Calculated properties

| formula | space group | theory | calculated band gap [eV] | measured |
|---|---|---|---|---|
| tetragonal GaCu3P2 | I-42d, tetragonal | HSEsol | 0.1 | - |
| rhombohedral Ba4Al6O14 | R3m, rhombohedral | DD-r2SCANH with spin-orbit coupling | 6.6 | - |
| tetragonal AgLu2LiTe4 | P-4, tetragonal | r2SCAN+rVV10 | 1.0 | - |
| monoclinic Ba2SiSe2S2 | P21/m, monoclinic | DD-r2SCANH with spin-orbit coupling | 4.3 | - |
| orthorhombic Ti16Sr15TeO48 | Fmm2, orthorhombic | DFT-HSE06 | 0.8 | - |
| orthorhombic BeY2Te4 | Pnma, orthorhombic | r2SCAN+rVV10 | 1.5 | - |
| triclinic Co4GeC13O13 | P-1, triclinic | DFT-HSE06 | 3.2 | - |
| orthorhombic CdIr5NiMgB2 | Cmmm, orthorhombic | DFT-HSE06 | 0.0 | - |
| orthorhombic Si3C3H4 | Imm2, orthorhombic | DFT-HSE06 | 3.5 | - |
| cubic LuBa26O26N | Fm-3m, cubic | r2SCAN0 | 3.1 | - |
| orthorhombic Cu3PSe3S | Pmn21, orthorhombic | DFT-HSE06 | 1.4 | - |
| Nb2O5 | C2 | DD-r2SCANH with spin-orbit coupling | 3.9 | Nb2O5 (phase not stated): band gap 3.4 eV (n-type) |
| tetragonal Al4Zn7Cu2Li4Se16 | I-42m, tetragonal | DFT-r2SCAN | 1.6 | - |
| rhombohedral In7AsP6 | R3, rhombohedral | G0W0 with spin-orbit coupling | 1.2 | - |
| Rb3Mg3CH3Br8 | Pnma | DFT-HSE06 | 4.7 | - |
| monoclinic HfSc4MgN6 | C2/m, monoclinic | DFT-HSE06 | 1.2 | - |
| monoclinic Mg11GdSi12O35N | Pm, monoclinic | DFT-HSE06 | 5.4 | - |
| GeSi5 | C2 | DFT-HSE06 | 2.0 | - |
| cubic ordered Cs0.875Li0.125Ge | Pa-3, cubic | DFT-r2SCAN | 1.5 | - |
| tetragonal AlRh4ScLa2 | I4/mmm, tetragonal | DFT-r2SCAN | 0.0 | - |
| Al3F11 | P21/c | PBE0 | 8.2 | - |
| monoclinic IrSiTe | C2/c, monoclinic | DD-r2SCANH with spin-orbit coupling | 1.3 | - |
| monoclinic Al2Te2S | Cc, monoclinic | DFT-HSE06 | 3.2 | - |
| rhombohedral PbSrTe2 | R-3m, rhombohedral | DFT-HSE06 | 2.1 | - |